First-principles data

We ran r2SCAN and PBEsol+U on Cr2AuAgSe4 [P-6m2] and found that its maximum longitudinal piezoelectric modulus e is 0.03 C/m², its maximum d_33 over all directions is 0.6 pC/N, its largest shear piezoelectric modulus d is 1.1 pC/N, its magnitude of the hydrostatic piezoelectric coefficient d_h is 0.0 pC/N, its maximum longitudinal piezoelectric voltage coefficient is 4.9 mV m/N and its largest squared thickness coupling factor is 0.0 %. We ran r2SCAN+rVV10 and PBEsol+U on Zn4MnTe5 [I-4] and found that its maximum longitudinal piezoelectric modulus e is 0.05 C/m², its maximum d_33 over all directions is 0.8 pC/N, its largest shear piezoelectric modulus d is 1.4 pC/N, its magnitude of the hydrostatic piezoelectric coefficient d_h is 0.0 pC/N, its maximum longitudinal piezoelectric voltage coefficient is 8.1 mV m/N and its largest squared thickness coupling factor is 0.0 %.